Calculated properties

crystal & case & method & remark & monolayer formation energy per molecule from the uncoated substrate and the vapor (negative values favorable) [eV] \\
\hline
hydrogen-terminated germanium (111) surface with a single hydrogen atom on every outermost germanium atom & ordered monolayer of the alkene C6H12 (Ge-H* + R-CH=CH2 → Ge-CH2CH2R*, R = butyl), 1-molecule cell, 3.61 molecules/nm² & optB88-vdW on rev-vdW-DF2 geometries & not checked against measurements & -1.73 \\